Calculated properties

We ran MACE-MPA-0+D3(BJ) (machine-learned potential) on triclinic ordered OsSbTe0.5S0.5 (No. 2) (-3.6% uniaxial strain along [010], other dimensions held) and found that its strain energy is 22.57 meV/atom and its uniaxial normal stress (compression negative) is -10.25 GPa. When monoclinic Zr2SnSSe5 (No. 8) (+0.8% biaxial strain in the (001) plane) is calculated with BEEF-vdW, the strain energy is 0.961 meV/atom and the average in-plane normal stress (+ tensile, − compressive) is 0.696 GPa. We ran SevenNet-0 (machine-learned potential) on HfFe2Al (Fm-3m) (+1% uniaxial strain along [110]) and found that its strain energy is 0.725 meV/atom and its uniaxial normal stress (compression negative) is 1.613 GPa. When monoclinic ordered In0.5Ga0.25Al0.25Sb0.5As0.5 (No. 8) (-1.6% uniaxial strain along [001]) is calculated with DFT (PBEsol), the strain energy is 1.683 meV/atom and the uniaxial normal stress (compression negative) is -1.135 GPa.